Simulation summary

compound & case & theory & remark & clamped-ion contribution to the piezoelectric constant e33 [C/m2] & piezoelectric tensor component e33, internal-displacement contribution [C/m2] & unrelaxed-ion elastic constant C33 [GPa] \\
\hline
wurtzite GaN co-doped with Ca (16.7% of cation sites) and Ti (16.7% of cation sites) & (0001)-oriented film at -2% biaxial strain, single Ga$_{32}$Ca$_{8}$Ti$_{8}$N$_{48}$ special quasirandom structure, monodomain & r2SCAN+rVV10 & - & -0.98 & 1.74 & 388 \\
wurtzite GaN co-doped with Sr (4.17% of cation sites) and Ti (4.17% of cation sites) & zero pressure, one Ga$_{44}$Sr$_{2}$Ti$_{2}$N$_{48}$ SQS, single-domain state & r2SCAN+rVV10 & - & -0.89 & 1.73 & 430 \\
wurtzite AlN co-doped with Zn (16.7% of cation sites) and Hf (16.7% of cation sites) & (0001)-oriented film at +1% biaxial strain, single Al$_{32}$Zn$_{8}$Hf$_{8}$N$_{48}$ special quasirandom structure, monodomain & r2SCAN+rVV10 & - & -0.53 & 2.93 & 402 \\
Y-substituted polar orthorhombic HfO$_{2}$ with Y on 6.25% of cation sites, having compensating vacancies on 1.56% and uncompensated vacancies on 3.12% of its O sites & no applied stress, random alloy modelled by one Hf$_{30}$Y$_{2}$O$_{61}$ SQS, single-domain, axis convention: 1 the longest axis, 3 parallel to P on the fluorite-referenced branch & r2SCAN+rVV10 & an electronic state is unsure & 0.58 & -2.07 & 426 \\